Simulation summary

When CuLaBaO₄ (space group #107) is calculated with PBEsol+DMFT, the largest lasting moment of a d shell in the paramagnet is 0.180 μB and the largest instantaneous moment of a d shell is 0.930 μB.
We ran HISS on a (101̄0)-oriented SnCu₃ surface (space group #194) (9.5 Å slab) (remark: doubtful: it includes the strain energy of another functional's geometry) and found that its surface energy is 1.05 J/m2.
We ran HSE06+D3 on a two-dimensional structure of Mo₂SSe₂Te (space group #8) (1-layer slab) and found that its mean distance to the nearest neighbour is 2.478 Å, its height between the outermost atoms is 3.495 Å, its lattice constant a is 3.288 Å and its lattice constant b is 5.681 Å.
When BiCdRbBr₆ (space group #149) is calculated with DFT-r2SCAN, the theoretical band gap is 3.91 eV.
When a (110)-oriented Al₅Co₄Ru surface (space group #123) (8.1 Å slab) is calculated with DFT-r2SCAN, the mean distance to the nearest neighbour is 2.425 Å, the distance between the film's outermost nuclei is 6.305 Å and the shortest distance between two atoms is 2.365 Å.
When a two-dimensional structure of ScSb₃Se₄Te₂ (space group #8) (2L) is calculated with DFT (LDA) (remark: doubtful), the ionization potential is 5.87 eV.
When a (112̄0)-oriented Al₄AgCo₂ surface (space group #166) (7.0 Å slab) is calculated with MS0 (remark: doubtful: it includes the strain energy of another functional's geometry), the surface energy is 1.39 J/m2.
When CaPd4Ge2 (space group P42/mnm) is calculated with DFT-r2SCAN, the density of states within about 0.4 eV of the Fermi level is 0.434 states/eV per atom.
We ran PET-OMat-S (machine-learned potential) on Al₅Ag₄ (space group #139) (remark: without LO-TO splitting) and found that its highest zone-center phonon is 256 cm-1.
We ran DFT-PBEsol on a sodium substitutional on tantalum in Ta₂NiO₆ (space group #136) (1/8 substitution) and found that its net spin moment of the cell is 4 μB and its largest spin moment on one atom is 0.900 μB.
When a two-dimensional structure of Ge₃Te₄ (space group #166) (1-layer slab) is calculated with rVV10 (remark: doubtful), the density of states within about 0.2 eV of the Fermi level is 0.690 states/eV per atom.
We ran GAM on a neutral aluminum vacancy (next to 1 Br) in Al₂Te₂ClBr (space group #8) (36-atom cell, μ_i = μ_i(pure element)) (remark: doubtful: it includes the strain energy of another functional's geometry) and found that its formation energy is 1.79 eV.
We ran DFT-r2SCAN on a neutral Ir vacancy (site 2 of 3) in La2Ir4CuGa3 (space group P-4m2) (30-atom cell, from the pure elements) and found that its formation energy is 1.45 eV.
When Pb substituting for Ga in Sr4GaSi3 (space group Pmm2) (1 in 4) is calculated with r2SCAN+rVV10, the substitution energy is -0.04 eV.
We ran r2SCAN+rVV10 on a neutral cesium vacancy (6-fold site) in CuAgCs₂O₄ (space group #38) (32-atom cell, μ_i = μ_i(pure element)) and found that its formation energy is 4.52 eV.
When a two-dimensional structure of VMg₂I₆ (space group #12) (2L) is calculated with r2SCAN+rVV10, the magnetic moment is 0.33 μB/atom.
We ran DFT-HSE06 on an aluminum substitutional on gallium (site 2 of 3) in Ga₄PdPt₃Y₂ (space group #21) (1/12 substitution) and found that its substitution energy is -0.39 eV.
We ran AK13 on Li₄S₃OH₄ (space group #6) and found that its mean electronic relative permittivity is 2.537 and its long-wavelength refractive index (mean over directions) is 1.593.
We ran BEEF-vdW on a (010)-oriented InPt₂Ba₂ surface (space group #15) (12.4 Å slab) (remark: doubtful: it includes the strain energy of another functional's geometry) and found that its surface energy is 0.78 J/m2.
We ran mBEEF on a (110) film of Pd8Cu (about 12 Å thick ({100} on the underlying cubic axes), with Ni for the outermost Pd) and found that its density of states within about 0.2 eV of the Fermi level is 0.842 states/eV per atom, its spin polarisation near the Fermi level is -49.63 % and its largest spin moment on one atom is 1.143 μB.
We ran DFT-PBEsol on a (112̄0)-oriented Pd₆Ba₂GeAs surface (space group #166) (6.7 Å slab) and found that its surface energy is 0.96 J/m2.
We ran DFT (LDA) on BiTeSe4 (space group P-1) and found that its bulk modulus is 44 GPa.
We ran DFT-HSE06 on a neutral sulfur vacancy (4-fold site) in AlKS₂ (space group #5) (32-atom simulation cell) and found that its theoretical widest gap near the Fermi level is 3.219 eV and its theoretical gap between filled and empty levels is 3.219 eV.
When a (010)-oriented Al₂GaCuRh₂Hf₃ surface (space group #38) (12.4 Å slab) is calculated with DFT-HSE06, the work function is 4.10 eV.
We ran r2SCAN+rVV10 on Cr substituting for Cd in CdSiP2 (space group I-42d) (1 in 10) and found that its net spin moment of the cell is 4 μB and its largest spin moment on one atom is 3.423 μB.
When O substituting for N (next to 2 In and 4 Sc) in YSc2In3N6 (space group Pmmm) (1 in 12) is calculated with DFT-HSE06, the theoretical widest gap near the Fermi level is 0.897 eV and the theoretical gap between filled and empty levels is 0.000 eV.
When a neutral lithium interstitial defect in Al₃P₂As (space group #6) (48-atom cell, μ_i = μ_i(pure element)) is calculated with DFT (LDA) (remark: doubtful: it includes the strain energy of another functional's geometry), the formation energy is 0.02 eV.
We ran DFT-r2SCAN on HMnCl₃ (space group #2) (remark: not the ground state; doubtful) and found that its electron effective mass is 1.59 m_e.
When a (100)-oriented Co₃Ru₂ surface (space group #12) (7.2 Å slab) is calculated with DFT-HSE06, the density of states within about 0.2 eV of the Fermi level is 0.365 states/eV per atom, the spin polarisation near the Fermi level is -22.73 % and the largest spin moment on one atom is 2.210 μB.
When Ge4Se3Te (space group P21/m) is calculated with DFT-HSE06, the theoretical smallest direct gap is 1.173 eV and the hole mass (harmonic mean over directions) is 0.432 m_e.
We ran DFT-r2SCAN on Co₃MoSi₂Ge₂ (space group #1) and found that its volume is 12.5 Å³/atom.
When a neutral bromine vacancy in a sheet of YFBr₂ (36-atom cell, μ_i = μ_i(pure element)) is calculated with DFT-HSE06, the formation energy is 4.29 eV.